Simulation summary

Formula, Case, Functional, Remark, "Co 2p3/2 core-level binding energy (CLBE, Fermi-level reference, aligned to one measured peak) [eV]"
clean Si-Co-Si trilayer-terminated CoSi2(111), "surface Co atom (bonded to 7 Si, and to Zn of the adsorbate; 0.6 Å below the adsorbate-free surface's top heavy atom) beside reacted ZnMe2 (split into CH3Zn (on Co) and CH3 (on Si)), adsorbate coverage of 0.91 per nm²", PBEsol ΔSCF on r2SCAN+rVV10 geometries, "its lab check passed, but had no case like this; its calibration, in a metal, may not carry over; other products may be lower", 778.46
clean Co(0001), "surface Co atom (bonded to H and 9 Co; level with the adsorbate-free surface's top heavy atom; one of 2 alike) beside reacted MeSH (split into CH3S (on Co) and H (on Co)), adsorbate coverage of 1.19 per nm²", PBEsol ΔSCF on r2SCAN+rVV10 geometries, "its lab check passed, but had no case like this; its calibration, in a metal, may not carry over; other products may be lower; about the mean of a spin-split line", 778.19